compound & space group & case & functional & result \\
\hline
Cr₂CoSe₄ & C2/m & - & PBEsol+DMFT & largest persistent d-electron local moment in the paramagnet 3.092 μB; largest instantaneous d-shell moment m_inst 3.357 μB \\
CrRh2Se4 & P-1 & - & PBEsol+DMFT & largest persistent d-electron local moment in the paramagnet 3.721 μB; largest instantaneous d-shell moment m_inst 3.892 μB \\
RuCr₃ & P4/mmm & substitutional tungsten impurity at the chromium site (WCr) (13-fold site), 1 in 24 & PBEsol+DMFT & largest persistent d-electron local moment in the paramagnet 0.479 μB; largest instantaneous d-shell moment m_inst 2.061 μB \\
WPd4 & I4/m & - & PBEsol+DMFT & largest persistent d-electron local moment in the paramagnet 0.017 μB; largest instantaneous d-shell moment m_inst 0.769 μB; quasiparticle mass enhancement factor m*/m_b 1.028 \\